First-principles data

## α-cristobalite SiO2(101) with 4.9 Q3 silanols (single Si-OH) per nm², reaction O-H* + SiMe3(OMe) → O-SiMe3* + MeOH (first ligand exchange), surface supercell of 1.63 nm²
RPBE//r²SCAN+rVV10 results
remark: not checked against measurements
adsorption energy of the reactant before it reacts (negative values mean binding): -0.03 eV
energy of the separated products relative to the separated reactants: -0.04 eV
energy change from separated reactants to products still adsorbed on the surface: -0.27 eV
desorption energy E_des (gaseous product): 0.23 eV

## F-Si(100) surface (2×1, 1 F on each dimer atom), etch step F2(g) → F (on a further Si) + F (on the site's neighbour Si and the site's own Sn), with the surface's Si-Sn (the named bond) parted (the first reaction of F2 near the Sn-Si back bond of (*Si)2SnF2; once the site has reacted with 1 F2; Sn in place of the reacting Si atom), in-plane cell area of 1.18 nm²
RPBE//r²SCAN+rVV10 results
remark: not checked against measurements
ΔE_ads prior to reaction (< 0 when bound): 0.21 eV
product energy relative to the separated reactants: -5.04 eV

## otherwise bare Si(001)-2×1 surface with a full top layer of Ge atoms, reaction SiH2Cl2(g) → SiH2Cl* + Cl* (dissociative adsorption; the two halves go to facing atoms of two dimer rows) at whichever two nearby dimer atoms give the lowest path (bare Ge and bare Ge), surface supercell of 2.36 nm²
HSE06-D3(BJ)//r²SCAN+rVV10 results
remark: not checked against measurements
adsorption energy of the reactant before it reacts (negative values mean binding): -0.62 eV
reaction energy from separated reactants to product: -1.30 eV
reaction energy for the lowest-energy site found, from separated reactants to product: -1.76 eV

## α-AlF3(01-12) at its sixfold site, ligand transfer F* + SiCl4 → Cl* + SiFCl3, which hands Cl to a top Al atom (originally bonded to 6 F; already with 2 Cl in place of as many F), 1.92 nm² cell
ωB97M-V//r²SCAN+rVV10 results
remark: not checked against measurements
ΔE_ads before reaction (negative if bound): -0.67 eV

## otherwise H-passivated 4H-SiC(0001), reaction CH3Cl(g) → CH3* + Cl* (dissociative adsorption) at two neighbouring top atoms (bare Si and bare Si), surface supercell of 0.98 nm²
HSE06-D3(BJ)//r²SCAN+rVV10 results
remark: not checked against measurements; its electronic state is in doubt
adsorption energy of the reactant before it reacts (negative values mean binding): -0.48 eV
reaction energy from separated reactants to product: -5.11 eV

## bare α-Al2O3(0001), etch step CH2F2(g) → CH2F (on 1 O) + F (on 1 Al) (CH2F2 breaking its C-F bond), 1.37 nm² cell
r²SCAN+rVV10 results
remark: not checked against measurements
ΔE_ads prior to reaction (< 0 when bound): -0.96 eV
product energy relative to the separated reactants: -2.14 eV

## hydroxylated monoclinic HfO2(-111), with 2.3 terminal OH and 2.3 bridging OH per nm², reaction O-HfI3* + H2O → O-HfI2(OH)* + HI (co-reactant's ligand exchange; following O-H* + HfI4 → O-HfI3* + HI; the grafted Hf is bonded to two O and one OH of the surface), 1.31 nm² cell
HSE06-D3(BJ)//r²SCAN+rVV10 results
remark: not checked against measurements
adsorption energy of the reactant before it reacts (negative values mean binding): -1.67 eV
energy of the separated products relative to the separated reactants: 0.39 eV
best-site reaction energy including product desorption, from separated reactants to separated products (best of the sites found): 0.36 eV
energy change from separated reactants to products still adsorbed on the surface: -0.31 eV
desorption energy E_des (gaseous product): 0.70 eV

## Ge(100)-(2×1) with each dimer carrying OH on one atom and H on the other, OH always on the same side of the row, reaction O-H* + HfCl4 → O-HfCl3* + HCl (first ligand exchange), surface supercell of 1.28 nm²
RPBE//r²SCAN+rVV10 results
remark: not checked against measurements
adsorption energy of the reactant before it reacts (negative values mean binding): -0.13 eV
energy of the separated products relative to the separated reactants: 0.36 eV
energy change from separated reactants to products still adsorbed on the surface: 0.45 eV
desorption energy E_des (gaseous product): -0.09 eV

## NH2/NH-terminated β-Si3N4(0001) (6.0 NH2 nm⁻², 6.0 NH nm⁻²), reaction N-H* + Hf(MeCp)2Me(OMe) → N-Hf(MeCp)2(OMe)* + CH4 (first ligand exchange), surface supercell of 1.50 nm²
RPBE//r²SCAN+rVV10 results
remark: not checked against measurements
adsorption energy of the reactant before it reacts (negative values mean binding): 0.40 eV
energy of the separated products relative to the separated reactants: 0.35 eV
best-site reaction energy including product desorption, from separated reactants to separated products (best of the sites found): 0.10 eV
energy change from separated reactants to products still adsorbed on the surface: 0.43 eV
desorption energy E_des (gaseous product): -0.08 eV

## bare bixbyite In2O3(111), ligand transfer O* + BBr3 → O-BBr2* + Br*, which hands Br to a top In atom (originally bonded to 5 O), 1.78 nm² cell
rev-vdW-DF2//r²SCAN+rVV10 results
remark: not checked against measurements
ΔE_ads before reaction (negative if bound): -2.47 eV

## fluorinated wurtzite ZnO(10-10), with 11.9 F per nm², ligand transfer F* + SiCl3(CH3) → Cl* + SiFCl2(CH3), which hands Cl to a top Zn atom (originally bonded to 4 F and 1 O), 1.34 nm² cell
HSE06-D3(BJ)//r²SCAN+rVV10 results
remark: not checked against measurements; the surface is metastable, as it has a lower form
ΔE_ads before reaction (negative if bound): -0.61 eV
ΔE (separated reactants → separated products): -1.06 eV
reaction energy with products still adsorbed, relative to the separated reactants: -0.99 eV
desorption energy of the product molecule: -0.07 eV

## (100)-oriented HfF4 surface, ligand transfer F* + SOCl2 → Cl* + SOFCl, which hands Cl to a top Hf atom (originally bonded to 6 F), cell area 1.52 nm²
ωB97M-V//r²SCAN+rVV10 results
remark: not checked against measurements
ΔE_ads before reaction (negative if bound): -1.33 eV
ΔE (separated reactants → separated products): 0.07 eV
reaction energy with products still adsorbed, relative to the separated reactants: -0.41 eV
desorption energy of the product molecule: 0.47 eV